Computed values

Q: What does GGA-PBEsol give for BaPb2As2O8 (P1, #1) ((010) biaxial strain, ε = +1%)?
A: The longest Pb bond length in the first coordination shell is 2.993 Å and the strain component in the direction normal to (010) is -1.132 %.

Q: What does GGA-PBEsol give for PbAl2ZrO6 (Imm2, #44) ((010) biaxial strain, ε = -4.5%)?
A: The longest Pb bond length in the first coordination shell is 2.477 Å and the strain component in the direction normal to (010) is 5.612 %.

Q: What does GGA-PBEsol give for GePb3C3Sn (Pm, #6) ((100) biaxial strain, ε = +1%)?
A: The longest Pb bond length in the first coordination shell is 2.585 Å and the strain component in the direction normal to (100) is -0.614 %.

Q: What does GGA-PBEsol give for lead zirconate (Amm2, #38) ((100) biaxial strain, ε = -1.5%)?
A: The longest Pb bond length in the first coordination shell is 2.645 Å and the strain component in the direction normal to (100) is 1.062 %.

Q: What does r²SCAN give for Ba2PbTiO6 (Pmm2, #25) (under uniaxial strain of -2.4% in the [100] direction)?
A: The longest Pb bond length in the first coordination shell is 2.212 Å and the avg. transverse strain εT is 0.691 %.

Task: estimate the GGA-PBE result for an isolated sheet of Pb3GeSSe2Te (-0.75% uniaxial strain along the shortest lattice vector) (remark: doubtful).
Answer: longest Pb bond length in the first coordination shell 3.197 Å

Task: estimate the GGA-PBEsol result for PbGe5 (P2_1, #4) ((001) biaxial strain, ε = -1%).
Answer: longest Pb bond length in the first coordination shell 2.876 Å and strain component in the direction normal to (001) 0.741 %

Q: What does rev-vdW-DF2 give for SnPbO2 (Cmc2_1, #36) ((001) biaxial strain, ε = +4.5%)?
A: The longest Pb bond length in the first coordination shell is 2.607 Å and the strain component in the direction normal to (001) is -3.871 %.

Task: estimate the GGA-PBEsol result for Pb4Cd4S7Se (Cm, #8) (under uniaxial strain of +1.2% in the [001] direction).
Answer: longest Pb bond length in the first coordination shell 3.299 Å and avg. transverse strain εT -0.280 %

Q: What does GGA-PBEsol give for Pb2SnS2Se (Imm2) (+1% uniaxial strain along [100])?
A: The longest Pb bond length in the first coordination shell is 3.058 Å and the avg. transverse strain εT is -0.321 %.

Q: What does GGA-PBEsol give for lead fluoride (P2_12_12_1, #19)?
A: The longest Pb bond length in the first coordination shell is 2.683 Å.

Task: estimate the GGA-PBE result for PbRuO4 (Cmmm) (at 8 GPa).
Answer: longest Pb bond length in the first coordination shell 2.192 Å and dilatation ΔV/V -5.287 %